* zinc blende AlN with Ca on 12.5% of the cation sites and compensating vacancies on 4.17% of the N sites, stress-free, one quasi-random Al42Ca6N46 cell: r²SCAN+rVV10 mean Bader charge on Al atoms 2.47 e, mean Bader charge on Ca atoms 1.42 e, mean Bader charge on N atoms -2.44 e
* free-standing wurtzite (P6_3mc) ZnO(10-10) slab with 6 cation layers, 2×1 cell, bare, doped with 1 Mg for Zn per 34 Å² cell, dopants in the outermost cation layer: r²SCAN on r²SCAN+rVV10 geometries (remark: the same calculation in r2SCAN+rVV10 missed its lab check) segregation energy from the film center, negative if favorable 0.009 eV per Mg
* Si₂Cl₆* splitting into 2 SiCl₃* on Si-terminated NbSi₂(10-12) precovered with 3.9 Si per nm², 1.53 nm² cell: rev-vdW-DF2 (remark: the search may have missed a lower arrangement of the layer; DFT didn't follow the whole path) stretched Si–Si distance of the dissociating bond in the transition state 2.41 Å, modulus of the imaginary harmonic frequency of the transition structure on a rigid slab 39 1/cm, q_Bader(ads) at the TS -0.46 e, ΔE_ZPE‡ for the forward reaction -0.03 eV
* a single Cl adatom on Fe(100): RPBE (remark: the same calculation in r2SCAN+rVV10 missed its lab check on barriers) lowest-barrier direction's hop activation energy 0.061 eV
* β-Si₃N₄(0001) surface terminated with 6.0 NH₂ and 6.0 NH per nm², band of the symmetric N-H stretch of weakly hydrogen-bonded NH2 bonded to Hf and Si (one mode per cell) at the reacting site before the step N-HfCl2(NH2)* + NH3 → N-HfCl(NH2)2* + HCl (earlier: HfCl4 binds at N-H and loses Cl as HCl, then NH3 replaces the grafted group's Cl with NH2, releasing HCl), 1.5 nm² cell: r²SCAN+rVV10 (remark: such values missed their lab check in r2SCAN+rVV10; rough for a hydrogen-bonded group) anharmonic frequency (Morse estimate) 3325 1/cm
* the gas-phase oxygen transfer TaHCp2 + N2O → TaH(O)Cp2 + N2: ωB97X-D3(BJ) ΔS‡(298 K, 1 bar) from separated reactants on the triplet surface -160.3 J/(mol K), zero-point energy contribution to the activation enthalpy relative to the separated reactants on the triplet pathway 1.4 kJ mol⁻¹
* aluminum nitride (AlN), Au incorporated on the Al sublattice, charge +2, spin 1, about C3v symmetry, nucleus: N with 3 Al at 1.96 Å and 1 Au at 2.07 Å, 3.21 Å from the atom with the most spin: r²SCAN on HSE06 geometries quadrupolar coupling constant C_Q for nitrogen-14 5.91 MHz, spin-up minus spin-down electron count in the atom's Voronoi cell 0.034 electrons
* IGZO (InGaZnO₄) in P2/m, #10, missing Zn atom complexed with a Ga-on-Zn antisite, with its cations ordered, net spin 1 μB at charge 0 and 0 μB at charge -1: DFT (r2SCAN) (remark: one charge is never the lowest (negative U); such energies were too low in their lab check) E_em^vert (e⁻ capture, initial q = 0) 1.24 eV, optical ionization energy (vertical) for hole detrapping from charge 0 0.55 eV
* Os_1 on Pd(100): transition-state theory on PBEsol (remark: the same calculation in r2SCAN+rVV10 missed its lab check on barriers; the adatom is metastable, as it's lower once it enters or rearranges the surface; the prefactor is assumed, and may be tenfold off; only a scale, as the barrier is under 3 kT) rate constant k_ex(400 °C) per path for exchange with a surface atom 2.2e+11 s⁻¹
* the reaction Si2H6* → 2 SiH3* on Si-terminated tetragonal WSi2(112) precovered with 4.0 N(CH3)2 per nm², 1.24 nm² cell: RPBE//rev-vdW-DF2 (remark: not checked against measurements) ΔE_rxn (species adsorbed separately) 0.41 eV
* interstitial H near the amorphous Al₂O₃/β-Ga₂O₃(-201) interface, 5.0 Å into the β-Ga2O3 from interface 2, bonded to 1 O at charge +1, bonded to 2 Ga at charge -1: hybrid DFT (HSE06) (remark: one site in one model) net spin polarization N↑ − N↓ in charge state -1 0.00 μ_B, d(H–Ga), shortest bond of the H atom, q = -1 1.685 Å, atomic charge of H in the intrinsic atomic orbital basis, charge state -1 -0.16 e
* the gas-phase dissociative electron attachment e⁻ + Ni(OH)(dmap) → Ni(OH) + dmap⁻, dmap: 1-dimethylamino-2-propoxo: B2GP-PLYP-D3(BJ)//ωB97X-D3(BJ) (remark: not checked against measurements; spin-contaminated; an electronic state is unsure) 0 K thermochemical limit for the reaction 3.16 eV
* amorphous In-Zn-O with In:Zn = 1:2, O atom (bonded to 1 In and 3 Zn; 1.68 Å from the defect) at an O vacancy holding two H (charge +2; as one H on metal and a hydroxyl; the missing O was bonded to 1 In and 3 Zn; nearest metals Zn at 1.9 Å, Zn at 2.0 Å, In at 2.2 Å, Zn at 2.2 Å and Zn at 2.8 Å): HSE06 on r²SCAN geometries (remark: such values missed their lab check; a learned potential made the glass) ¹⁷O NMR quadrupolar coupling parameter C_Q -1.86 MHz
* amorphous Ga-Zn-O with Ga:Zn = 1:1, Ga atom (bonded to 5 O at 1.83 to 2.08 Å), defect-free, quenched sample 8: r²SCAN with semicore states (remark: such values missed their lab check; a learned potential made the glass) NQCC C_Q for Ga-71 -22.8 MHz
* rutile tin dioxide, In incorporated on the Sn sublattice, charge +1, spin 1, about C2v symmetry, nucleus: Sn with 6 O at 2.01 to 2.18 Å, 2.18 Å from the atom with the most spin, mean of 2 alike: r²SCAN on HSE06 geometries (remark: the isotropic part lacks core polarization) ¹¹⁹Sn isotropic hyperfine parameter 61.5 MHz, anisotropic ¹¹⁹Sn hyperfine coupling constant b (A∥ = a + 2b) 2.69 MHz
* heavily doped CdTe (F-43m) with 1.56% substitution of Te by Br ([Br] = 2.3×10²⁰ cm⁻³), periodic array of neutral dopants, at the undoped r2SCAN+rVV10 lattice, no spin-orbit coupling: TASK on r²SCAN geometries (remark: the same calculation in HSE06 missed its lab check) Fermi energy measured from the top of the valence band 2.580 eV, optical band gap widening 0.669 eV, optical m* for n-type carriers 0.304 mₑ, unscreened plasma energy ħω_p 1.01 eV
* Si(100)-(2×1)-H phase with all dimers doubly occupied as H–Si–Si–H, band of the C-N stretch of N bonded to C and Mo (mixed with the symmetric Mo-N stretch of N bonded to C and Mo; the highest in wavenumber of 3 such; one mode per cell) at the reacting site after the step Si-H* + Mo(NtBu)2(NMe2)2 → Si-Mo(NtBu)2(NMe2)* + HNMe2, 1.2 nm² cell: DFT (PBEsol) (remark: the product may have lower forms) average bond length for the stretching mode 1.443 Å
* cubic dysprosium oxide, Pt incorporated on the Dy sublattice, on the 24d site with 6 O neighbours at a mean 2.28 Å: hybrid DFT (HSE06) Pt–O nearest-neighbour bond length for charge +3 1.88 Å, off-center displacement of Pt (charge state +3) 0.01 Å, Pt–O nearest-neighbour bond length for charge +2 1.97 Å, off-center displacement of Pt (charge state +2) 0.03 Å, Pt–O nearest-neighbour bond length for charge +1 2.06 Å, off-center displacement of Pt (charge state +1) 0.08 Å
* amorphous Ga-Zn oxide (Ga:Zn = 2:1), Ga atom (bonded to 4 O; 3.59 Å from the defect) at an O vacancy (charge +2; the missing O was bonded to 2 Ga and 1 Zn; nearest metals Zn at 1.8 Å, Ga at 2.1 Å, Ga at 2.6 Å, Zn at 3.0 Å and Ga at 3.3 Å): LAK on r²SCAN geometries (remark: such values missed their lab check; a learned potential made the glass) NQCC C_Q for Ga-71 -19.8 MHz
* amorphous Ga2O3, Ga atom (bonded to 4 O; 3.99 Å from the defect) at interstitial H (charge +1; as a hydroxyl; nearest metals Ga at 2.3 Å, Ga at 2.6 Å, Ga at 2.7 Å, Ga at 2.7 Å and Ga at 2.9 Å): DFT (r2SCAN) (remark: such values missed their lab check; a learned potential made the glass) NQCC C_Q for Ga-71 7.6 MHz, EFG asymmetry parameter η 0.87
* dissociative electron attachment to SnH₃N(SiMe3)2 in the gas phase yielding the SnH₃⁻ anion and the neutral •N(SiMe3)2 radical, hmds: bis(trimethylsilyl)amido: r²SCAN-D4//ωB97X-D3(BJ) (remark: not checked against measurements) 0 K thermochemical limit for the reaction 1.26 eV
* adsorbate-free Al(111) surface, ordered monolayer of the phosphonic acid C11H26NO3P (R-PO(OH)2 → RPO3H* + ½ H2, R = 11-aminoundecyl), 3.63 molecules per nm², 1 per cell: r²SCAN+rVV10 on rev-vdW-DF2 geometries (remark: not checked against measurements) WF of the uncoated surface 4.17 eV
* hydroxylated α-cristobalite SiO₂(101) (single silanols, 4.9 OH/nm²), reaction O-SiH2(NEt2)* + H2 → O-SiH3* + HNEt2 (co-reactant's ligand exchange; following O-H* + SiH2(NEt2)2 → O-SiH2(NEt2)* + HNEt2; the grafted Si is bonded to one O of the surface), 1.63 nm² cell: r²SCAN+rVV10 (remark: not checked against measurements) reactant E_ad (negative for exothermic adsorption) -0.05 eV, energy of reaction ΔE_r (reactants and products both separated) 0.96 eV, reaction energy from isolated reactants to adsorbed products (before desorption) 0.37 eV, energy change on desorption of the product molecule (adsorbed → gas) 0.58 eV
* N on O's site in amorphous Ga-Zn oxide (Ga:Zn = 5:1), at an O site originally bonded to Ga at 1.81 Å, Ga at 1.92 Å, Zn at 2.02 Å: hybrid DFT (HSE06) (remark: a learned potential made the glass; not checked against measurements, and a related check on crystals missed; one site in one model) E(+/-) - E_VBM 1.88 eV
* amorphous In-Ga-Zn oxide (In:Ga:Zn = 1:1:2), O atom (of a hydroxyl; neighbours Zn at 2.03 Å (which has 4 O), Zn at 2.11 Å (5 O), In at 2.18 Å (6 O); H at 0.983 Å; 0.98 Å from the defect) at interstitial H (charge +1; as a hydroxyl; nearest metals In at 2.5 Å, Zn at 2.5 Å, Zn at 2.5 Å, Ga at 2.9 Å and In at 3.2 Å), 1 eV broadening, energy scale calibrated to ZnO's measured peak: r²SCAN with half a core hole (remark: not checked against measurements; a learned potential made the glass) O K-edge σ_abs at peak 1 of 2 1.00 Mb, O K-edge XAS peak cross-section (peak 2 of 2) 1.30 Mb
* α-Ga₂O₃ (R-3c) with 1.56 % of the Ga atoms substituted by W, i.e. 6.5×10²⁰ W per cm³, periodic array of neutral dopants, at the undoped r2SCAN lattice, no spin-orbit coupling: LAK on r²SCAN geometries (remark: not checked against measurements) energy shift of the top of the valence band on doping, with the cores of the host atoms lined up -0.017 eV, retained spectral weight at the valence band maximum (VBM) 98 %, proportion of the VBM wavefunction residing on W 0.1 %, VBM spin splitting (minority − majority) 0.005 eV, dopant-induced CB edge shift (host-core reference) 0.044 eV, CBM spectral weight 98 %
* bilayer of PtSSe (Se-Pt-S from the bottom) on H-MoTe2 in AbA BaC stacking, sites lettered from the bottom, anions in capitals, strained to a common lattice: optB86b-vdW (remark: not checked against measurements) valence-band maximum (VBM) vs. vacuum above the slab -5.973 eV, conduction band minimum relative to the top vacuum level -5.069 eV
* amorphous In-Zn oxide (In:Zn = 2:1), In atom (neighbours O at 2.12, 2.16, 2.16 and 2.20 Å; H at 1.82 Å; nearest metal In at 3.24 Å; 1.82 Å from the defect) at an O vacancy holding two H (charge 0; as two H on metals; the missing O was bonded to 4 In; nearest metals In at 1.7 Å, In at 2.4 Å, In at 2.4 Å, In at 2.8 Å and Zn at 3.7 Å): r²SCAN ΔSCF (remark: not checked against measurements; a learned potential made the glass; includes a lasting rearrangement of the glass) In 3d core-level shift (CLS) from the mean In binding energy in the pristine film 0.06 eV
* Se-substituted In₂O₃ (Ia-3, 1.04% of O atoms replaced, dopant density 4.8×10²⁰ cm⁻³), periodic array of neutral dopants, at the undoped r2SCAN lattice, no spin-orbit coupling: TASK on r²SCAN geometries (remark: not checked against measurements) calculated second in-gap impurity band from the bottom, centroid E − E_VBM 0.46 eV, calculated onset of the second-lowest impurity band in the band gap above the VBM 0.45 eV, calculated E_top of the second-lowest in-gap impurity band − E_VBM 0.47 eV, occupancy of the second-lowest band of impurity states in the forbidden gap 100 %, on-site Se contribution to the second-lowest impurity band in the forbidden gap 26 %, projection onto Se's neighbours of the second-lowest in-gap impurity band 9 %
* bare WC(0001), ending in W, ordered monolayer of the carboxylic acid C7H6O2 (R-COOH → RCOO* + ½ H2, R = phenyl), 3.9 molecules per nm², 2 per cell: rev-vdW-DF2 (remark: not checked against measurements; a carboxylate has bent over, and binds through its carbon too; a ring has leant over, and binds through its carbons) average reaction energy per adsorbate (uncoated surface and gas as reference, negative = favourable) -2.80 eV, areal reaction energy ΔE/A (uncoated surface and gas as reference, ΔE < 0 favorable) -10.9 eV/nm²
* the reaction Hf(NH2)Cl* → Hf(HCl)(NH)* on Hf/N-terminated HfN(100): rev-vdW-DF2 (remark: this method puts whole depositions too far uphill) ΔE_rxn (species adsorbed separately) 3.35 eV
* single Rh interstitial in a-C:H with 36% H content, charge +1, Fermi level at mid-gap, mean over cells' lowest sites: DD-PBE0 on r²SCAN geometries (remark: not checked against measurements; the glass is a bond-switching model; the glass settled further in some cells) dissolution energy with respect to a free Rh atom -1.84 eV